First-principles data

We ran r²SCAN on hexagonal Th2IrAs2 [P63/mmc] and found that its interband contribution to ε2 at 0.5 eV is 8.2, its interband contribution to ε2 at 0.75 eV is 20, its interband contribution to ε2 at 1 eV is 31, its interband contribution to ε2 at 1.25 eV is 15, its interband contribution to ε2 at 1.5 eV is 9.8 and its interband contribution to ε2 at 2 eV is 15. When monoclinic Y2CuGa [P21/m] is calculated with r²SCAN (remark: metallic, and in good metals electrons carry most of the heat), the K/μ is 1.92, the P-wave velocity VP is 4.53 km/s, the shear-wave speed cs is 2.51 km/s, the average sound velocity is 2.80 km/s, the characteristic Debye temperature Θ is 294 K and the theoretical minimum κL is 0.66 W m⁻¹ K⁻¹. We ran r2SCAN + spin-orbit coupling on monoclinic Na2Rh2GeS6 [C2/m] and found that its valence-band spin-splitting energy is 0.00 meV, its k-linear spin-splitting coefficient of the valence band is 0.00 eV Å, its spin splitting of the conduction band is 0.00 meV and its conduction-band spin-splitting constant α is 0.00 eV Å. When rhombohedral Nb3P6TeO24 [R3] is calculated with r²SCAN, the Vzz at the Te nucleus is -8.74 ×10²¹ V/m² and the quadrupole asymmetry parameter for tellurium is 0.00.